With ωB97X-D3(BJ), we obtain for gaseous Hf(NMe2)3(OEt) (name: tris(dimethylamido)(ethoxo)hafnium) a Hirshfeld partial charge on hafnium of 0.73 e, a charge per NMe2 ligand (Hirshfeld) of -0.16 e and a net Hirshfeld charge on the ethoxide ligand of -0.23 e. With ωB97X-D3(BJ), we obtain for gaseous Hf(OH) (name: hydroxohafnium) a Hirshfeld partial charge on hafnium of 0.18 e, a Hirshfeld charge on the OH ligand of -0.18 e, a Hirshfeld spin population ρ$_{spin}$(Hf) of 1.00 and a Hirshfeld fragment spin population ρ$_{spin}$ of the hydroxo ligand of 0.00. With ωB97X-D3(BJ), we obtain for gaseous HfCl2(OiPr)⁺ (singlet, cation of: dichloro(isopropoxo)hafnium) a Hirshfeld partial charge on hafnium of 1.11 e, a charge on each chlorine atom by Hirshfeld partitioning of -0.08 e and an OiPr Hirshfeld charge of 0.05 e. Calculations on gaseous Hf(OMe)2⁺ (doublet, cation of: dimethoxohafnium) with ωB97X-D3(BJ) yield a Hirshfeld partial charge on hafnium of 1.09 e, a q$_{Hirshfeld}$ per OCH₃ ligand of -0.05 e, a Hirshfeld spin population ρ$_{spin}$(Hf) of 0.97 and a sum of Hirshfeld atomic spin populations within each methoxy group of 0.01.